formula  symmetry  system  method  remark  result
α-quartz silica  P3_221, #154  substitutional arsenic impurity at the silicon site next to an interstitial fluorine atom, charge -1, spin 1/2, about C1 symmetry, nucleus: Si with 4 O at 1.60 to 1.63 Å, 3.07 Å from the atom with the most spin  r2SCAN on HSE06 geometries  this charge is never the stable one; the isotropic part lacks core polarization  ²⁹Si a_iso -7.86 MHz; b(²⁹Si) (A∥ = a + 2b) -1.82 MHz
glassy GeS2  -  one He atom, closest guest–host pair He···S at 2.69 Å, in one cell's bottleneck centred 2.49 Å from the nearest atom of the glass without the guest  PBE0-D3(BJ) on r2SCAN+rVV10 geometries  not checked against measurements; a learned potential made the glass  Ea for permeation (highest transition state on the easiest route through the glass vs. the free gas) 0.24 eV; migration barrier from the lowest-energy site to the highest saddle point on the most favorable path through the glass 0.27 eV
gas-phase dissociative ionization e⁻ + InMeBr2 → InMeBr + Br⁺ + 2 e⁻  -  -  r2SCAN-D4//ωB97X-D3(BJ)  not checked against measurements  thermochemical reaction threshold ΔE(0 K) 15.21 eV
an isolated pair of neutral O and Y atoms  -  lowest electronic state found, relative to the separate atoms  scalar-relativistic CCSD(T)  not checked against measurements  potential energy of interaction with the atoms 0.7 Å apart 221.3 eV; potential energy of interaction with the atoms 0.8 Å apart 126.1 eV; potential energy of interaction with the atoms 0.9 Å apart 70.70 eV; potential energy of interaction with the atoms 1 Å apart 38.95 eV; potential energy of interaction with the atoms 1.1 Å apart 20.46 eV; potential energy of interaction with the atoms 1.2 Å apart 9.354 eV
gas-phase reaction Si(nBu)(OMe)3 → Si(OMe)3 + nBu  -  -  PBE0-D3(BJ)  -  R(Si-C_LG) in the reactant, LG = leaving group 1.853 Å; summed Wiberg-Mayer bond order to the departing ligand 0.81; relaxed force constant of the breaking bond 303 N/m; Bader charge of the leaving ligand in the reactant -0.69 e; electronic bond dissociation energy without fragment relaxation 429 kJ mol⁻¹
non-crystalline Ga2O3  -  Ga atom (neighbours O at 1.87, 1.90 and 1.90 Å; H at 1.72 Å; nearest metal Ga at 2.89 Å; 1.57 Å from the defect) at an O vacancy holding one H (charge 0; as H on metal; the missing O was bonded to 3 Ga; nearest metals Ga at 1.6 Å, Ga at 2.0 Å, Ga at 2.1 Å, Ga at 3.3 Å and Ga at 3.4 Å)  LAK on r2SCAN geometries  not checked against measurements; a learned potential made the glass; the isotropic part lacks core polarization; this form is never the stable one in HSE06  a_iso for ⁶⁹Ga 548 MHz; principal hyperfine parameter Aii(⁶⁹Ga), smallest by absolute value 517 MHz; intermediate-magnitude ⁶⁹Ga A-tensor principal component 519 MHz; ⁶⁹Ga hyperfine principal value (largest in magnitude) 610 MHz
C5H5 adsorbate layer on CoSi(100) terminated by both Co and Si  -  supercell area of 1.56 nm²  rev-vdW-DF2  not checked against measurements  adlayer formation energy per adsorbate at 0.6/nm², with gaseous CH4 and H2 as reference states 4.80 eV; adlayer formation energy per adsorbate at 1.3/nm², with gaseous CH4 and H2 as reference states 4.77 eV; adlayer formation energy per adsorbate at 1.9/nm², with gaseous CH4 and H2 as reference states 4.80 eV; adlayer formation energy per adsorbate at 2.6/nm², with gaseous CH4 and H2 as reference states 4.81 eV; adlayer formation energy per adsorbate at 3.8/nm², with gaseous CH4 and H2 as reference states 5.32 eV; adlayer formation energy per adsorbate at 4.5/nm², with gaseous CH4 and H2 as reference states 5.60 eV
O vacancy with added N near the amorphous SiO2/amorphous InGaZnO4 interface  -  z = 2.2 Å into amorphous InGaZnO4, with z = 0 at interface 1  TASK  one site in one model; a metastable level in HSE06; the glass itself may hold the carrier; a nearby site is lower; a lower state of another sort isn't counted; includes a wider rearrangement of the stack; the same calculation in HSE06 missed its lab check  (+3/+2) charge transition level above the a-InGaZnO4 VBM 0.75 eV